Ba3ZnP2S(1 1 0) surface [P4/mmm, #123], 13.2 Å slab | DFT-PBE | electron affinity χ 2.87 eV
Sc2In2AlN5(0 1 0) surface [Imm2, #44], 4.5 Å slab | DFT-PBEsol | mean nearest-neighbour distance 2.160 Å | height difference between the highest and lowest nuclei in the film 2.615 Å | shortest nearest-neighbor distance 2.010 Å